Formula, Space group, System, Theory, Remark, Result, experimental value
ordered Zr0.5Ti0.5H, "Pmmm, no. 47", +2% biaxial (010) strain at constant perpendicular cell length, GGA-PBE, -, mean distance to the closest neighbouring atom 1.957 Å; shortest center-to-vertex distance in the Ti coordination polyhedron 1.922 Å; maximum distance from Ti to its first-shell neighbors 1.922 Å, -
Ti4CdSnC2, "P-6m2, no. 187", "(0001) biaxial strain, ε = -1.2%", DFT-LDA, -, unit-cell parameter a 3.041 Å; cell length c 13.86 Å; crystal density 6.683 g/cm3; mean distance to the closest neighbouring atom 2.292 Å; shortest center-to-vertex distance in the Sn coordination polyhedron 2.897 Å; maximum distance from Sn to its first-shell neighbors 3.041 Å, -
Nb2CN, "P4/mmm, no. 123", sheared by +2.25% between the [110] and [001] axes, LAK, -, mean carrier speed at the Fermi energy 7.679 10⁵ m/s; strain energy 2.554 meV/atom; shearing stress 3.102 GPa, -
Ce3ZrO8, "C2/m, no. 12", "(100) biaxial strain, ε = -1.5%", GGA-PBEsol, doubtful, electron band mass 5.27 m_e, -
hexagonal close-packed tantalum metal, -, -, GGA-PBE, -, crystal density 16.05 g/cm3; mean distance to the closest neighbouring atom 2.900 Å; unit-cell parameter a 2.900 Å; cell length c 5.140 Å; minimum nearest-neighbour distance for Ta 2.900 Å, "Ta (Im-3m): density = 16.66 g/cm³ (polycrystal, machined from rod, 99.78% Ta)"
Li5AgO2S, "P4/mmm, no. 123", under uniaxial strain of -0.75% in the [100] direction, optB88-vdW, -, electron band mass 0.96 m_e, -
Ti2W5, "Fmmm, no. 69", under uniaxial strain of +2% in the [100] direction, GGA-PBEsol, -, maximum distance from Ti to its first-shell neighbors 2.747 Å; average Poisson strain -0.587 %, -
TiSn2S3Se3, "P3m1, no. 156", "(0001) biaxial strain, ε = -0.8%", r2SCAN+D3(BJ), -, strain perpendicular to the (0001) plane 0.580 %, -
Rb5Sr2Bi3, "I4/mmm, no. 139", -, GGA-PBEsol, -, mean atomic volume 46.2 Å³/atom, -
CdGeSTe, "R3m, no. 160", -, HSE, -, theoretical Eg^dir 1.186 eV, -
IrPtSi2, P21/m, -1% biaxial strain in the (010) plane, MACE-MPA-0 (machine-learned potential), -, strain energy 2.759 meV/atom; average in-plane stress (σxx + σyy)/2 (tensile > 0) -2.981 GPa, -
SnTeSe, -, two-dimensional (2D) nanosheet, GGA-PBEsol, -, E_form -0.18 eV per atom, -
Ga3PAsSb, "P3m1, no. 156", lattice parameters set to In3PAsSb values, HSE, -, theoretical E_gap 0.00 eV, -
ordered Ta0.5Nb0.5C, "P-6m2, no. 187", -2.4% biaxial (0001) strain at constant perpendicular cell length, DFT-LDA, -, frequency of the lowest Γ-point optical mode (negative values denote imaginary frequencies) 143.6 cm⁻¹, -
Si2CN4, "Aea2, no. 41", "(001) biaxial strain, ε = +1.2%", GFN1-xTB (tight binding), -, mean atomic volume 14.5 Å³/atom, -
SnSi5, "Imm2, no. 44", -, GGA-PBEsol, -, bulk modulus B0 82 GPa, -